DFT results

SmLa (R-3m), +1.5% uniaxial strain along [1-100], other dimensions held | DFT (PBE) | calculated band gap: 0.00 eV